DFT results

Calculations on Li4TaAs3 (Ibca) with r2SCAN yield a density ρ of 4.42 g/cm3, an energy relative to competing phases of 107 meV/atom and a cohesion energy of 3.53 eV/atom.
With r²SCAN+rVV10, we obtain for hexagonal In2Rb3P3 (P-62m) a density ρ of 3.73 g/cm3 and a cohesion energy of 2.73 eV/atom.
With r2SCAN, we obtain for rhombohedral ZrCaO2 (R-3m) a density ρ of 5.41 g/cm3, an energy relative to competing phases of 235 meV/atom, a cohesion energy of 6.20 eV/atom and a total density of states (TDOS) at EF of 0.20 per eV per atom.
With r2SCAN, we obtain for rhombohedral Cu3Na2KP2 (R-3m) a density ρ of 3.60 g/cm3, an energy relative to competing phases of -28 meV/atom and a cohesion energy of 3.12 eV/atom.
Calculations on triclinic NaNbSi2O7·3H2O (P1) with r2SCAN yield a density ρ of 2.90 g/cm3, an energy relative to competing phases of 24 meV/atom and a cohesion energy of 5.00 eV/atom.
Calculations on Pb2WO5 (C2/m) with r2SCAN yield a density ρ of 7.98 g/cm3, an energy relative to competing phases of 5 meV/atom and a cohesion energy of 5.35 eV/atom.
With r2SCAN, we obtain for perovskite RhBiO3 a density ρ of 9.82 g/cm3, an energy relative to competing phases of 25 meV/atom and a cohesion energy of 4.32 eV/atom.
With r2SCAN, we obtain for AlAs a density ρ of 3.70 g/cm3, an energy relative to competing phases of -626 meV/atom and a cohesion energy of 3.86 eV/atom. Experimentally, it has a density of 3.73 g/cm³ (300 K) and a cohesive energy of 4 eV per atom (zincblende).